Calculated properties

| Compound | System | Functional | Remark | Formation energy with Fermi level at valence band top (charge -2) [eV] | Formation energy with Fermi level in mid gap [eV] |
|---|---|---|---|---|---|
| tetragonal lead titanium oxide | magnesium-for-titanium substitution, growth conditions chosen to minimise the dopant's formation energy, chemical potentials of -4.88 eV (Mg) and -8.05 eV (Ti) referenced to the elements | r2SCAN with HSE06 band edges | not checked against measurements | 2.77 | -0.28 |